Computed values

G0W0 from r2SCAN + r2SCAN relaxation energies gives the boron interstitial (B_{i}) in 4H-carborundum (remark: a lower state may be missing; an unsure finite-size correction; the host's gap may be too narrow; not converged with the cell's size; not checked against measurements) a transition level above valence band (+3/+2) of 1.04 eV.
G0W0 from r2SCAN + r2SCAN+rVV10 relaxation energies predicts that B on Se's site in cristobalite-like GeSe2 (I-42d) (remark: not converged with the cell's size; not checked against measurements) has a transition level above valence band (-1/-3) of 2.16 eV.
DD-RSH-CAM gives titanium on the zirconium site (Ti_{Zr}) in baddeleyite (zirconium(IV) oxide) (remark: less sure for a partly filled d or f shell; this method missed its lab check) a transition level above valence band (0/-1) of 4.12 eV, a transition level below conduction band (0/-1) of 2.17 eV, a transition level above valence band (-1/-2) of 5.80 eV and a transition level below conduction band (-1/-2) of 0.49 eV.
r2SCAN+rVV10 with HSE06 band edges predicts that carbon on the cadmium site (C_{Cd}) in greenockite (cadmium monosulfide) has a transition level above valence band (+2/+1) of 0.94 eV, a transition level below conduction band (+2/+1) of 1.29 eV, a transition level above valence band (+1/0) of 2.00 eV and a transition level below conduction band (+1/0) of 0.23 eV.
DD-RSH-CAM predicts that tungsten on the aluminum site (W_{Al}) in ordered Ga0.125Al0.875N (Cm, monoclinic) (ordered-alloy cell, site 4b, N coordination number 4, mean interatomic distance to these N atoms 1.89 Å) (remark: spin-orbit coupling matters here, and is left out; less sure for a partly filled d or f shell) has a transition level above valence band (0/-2) of 5.46 eV and a transition level below conduction band (0/-2) of 0.53 eV.
r2SCAN with HSE06 band edges predicts that iron on the gallium site (Fe_{Ga}) in wurtzite gallium mononitride (P63mc, hexagonal) (remark: less sure for a partly filled d or f shell; the host's gap may be too narrow; this method missed its lab check) has a transition level above valence band (+1/0) of 0.54 eV, a transition level below conduction band (+1/0) of 2.68 eV, a transition level above valence band (0/-1) of 3.04 eV and a transition level below conduction band (0/-1) of 0.17 eV. In the lab, GaN (P63mc) shows a defect level below the conduction band of 0.58 eV (for Fe, acceptor, Ga site, electron trap E3, DLTS). In the lab, GaN (wurtzite, P63mc) shows a defect level below the conduction band of 0.7 eV (for Fe, deep acceptor).
dielectric-dependent range-separated hybrid r2SCAN gives Fe_Mo point defect in suspended monolayer 2H-MoTe2 (remark: such values missed their lab check) a transition level above valence band (+2/+1) of -0.08 eV, a transition level below conduction band (+2/+1) of 1.98 eV, a transition level relative to the vacuum level (+2/+1) of -5.48 eV, a transition level above valence band (+1/0) of 0.51 eV, a transition level below conduction band (+1/0) of 1.39 eV and a transition level relative to the vacuum level (+1/0) of -4.88 eV.
r2SCAN+rVV10 on r2SCAN geometries gives Cu_i in amorphous Si2N2O (averaged over the lowest-energy site in each cell) (remark: not checked against measurements; a learned potential made the glass; the guest binds to a flaw of the glass in some cells) a transition level above valence band (+1/-1) of 1.95 eV.
DD-RSH-CAM predicts that arsenic on the molybdenum site (As_{Mo}) in 2H-moly disulfide (P63/mmc, hexagonal) (remark: a charge may not be stable; this method missed its lab check) has a transition level above valence band (-1/-2) of 1.41 eV and a transition level below conduction band (-1/-2) of 0.06 eV.
r2SCAN predicts that N on O's site in amorphous Ga-Zn oxide (Ga:Zn = 5:1) (at an O site originally bonded to Ga at 1.81 Å, Ga at 1.87 Å, Ga at 1.96 Å) (remark: a learned potential made the glass; not checked against measurements, and a related check on crystals missed; one site in one model) has a transition level above valence band (+1/-1) of 0.74 eV.
DD-PBE0 on r2SCAN geometries gives Co_i in amorphous Si2N2O (averaged over the lowest-energy site in each cell) (remark: not checked against measurements; a learned potential made the glass; the guest binds to a flaw of the glass in some cells) a transition level above valence band (+2/+1) of 2.08 eV.
r2SCAN with HSE06 band edges gives the tungsten interstitial (W_{i}) in B3 aluminium arsenide (remark: a lower state may be missing; spin-orbit coupling matters here, and is left out; less sure for a partly filled d or f shell; a charge may not be stable; an unsure finite-size correction) a transition level above valence band (+3/+2) of 0.05 eV and a transition level below conduction band (+3/+2) of 2.04 eV.